[r2SCAN+rVV10] low-cristobalite SiO2(101) (single-silanol coverage: 4.9 nm⁻²), band of the O-C stretch of CH3 bonded to O (the 3rd highest in wavenumber of 3 such; one mode per cell) at the reacting site before the step O-Hf(OMe)3* + H2O → O-Hf(OH)(OMe)2* + MeOH (earlier: Hf(OMe)4 monomer binds at O-H and loses OMe as MeOH), lateral cell size 1.6 nm²: avg. bond length (stretching bonds) = 1.424 Å, Cartesian interatomic force constant along the bond = 20.4 eV/Å²
[r2SCAN+rVV10] Ir(111) with 0.25 ML of O in fcc hollows, (2×2), band of the C-C stretch of CH bonded to two C and Ru (mixed with the bend of CH bonded to two C and Ru; C-C stretch of CH2 bonded to two C; the highest in wavenumber of 4 such; one mode per cell) at the reacting site after the step Ru(EtCp)2 → C14H17Ru* + H* (Ru(EtCp)2 dissociates at a C-H bond of an ethyl's CH3), lateral cell size 1.0 nm² (remark: the product may have lower forms): avg. bond length (stretching bonds) = 1.432 Å, Cartesian interatomic force constant along the bond = 26.8 eV/Å², share of the assigned vibration in the band = 31 %
[rev-vdW-DF2] amorphous InGaZnO4 with 6.9 OH per nm², band of the antisymmetric C-H stretch of CH3 bonded to C (4 modes per cell) at the reacting site after the step O-AlMe(OiPr)* + H2O → O-Al(OH)(OiPr)* + CH4 (earlier: AlMe2(OiPr) monomer binds at O-H and loses Me as CH4), 1.2 nm² cell (remark: one small patch, and a learned potential made the glass; the product may have lower forms): avg. bond length (stretching bonds) = 1.103 Å
[DFT (PBEsol)] β-Si3N4(0001) (NH2: 6.0 nm⁻², NH: 6.0 nm⁻²), band of the antisymmetric N-C stretch of CH3 bonded to N (2 modes per cell) at the reacting site after the step N-H* + Hf(NMe2)4 → N-Hf(NMe2)3* + HNMe2, lateral cell size 1.5 nm² (remark: the product may have lower forms): avg. bond length (stretching bonds) = 1.443 Å
[r2SCAN+rVV10] bare Si(001) slab with the (2×1) reconstruction, band of the Sn-H stretch of SnH bonded to three Si (one mode per cell) at the reacting site after the step GeH4(g) → GeH3* + H* (at the two atoms of one dimer (bare Si and bare Sn)), lateral cell size 2.4 nm² (remark: the product may have lower forms): avg. bond length (stretching bonds) = 1.715 Å, Cartesian interatomic force constant along the bond = 12.4 eV/Å²